First-principles data

At the MACE-MPA-0 (machine-learned potential) level, monoclinic Ga12P6BiSb4As (Cm, #8) (remark: without LO-TO splitting) shows a highest zone-center phonon of 336 cm⁻¹. According to PET-OMAD-S (machine-learned potential), InGaAlSb3 (Imm2) has a formation energy of -0.10 eV per atom.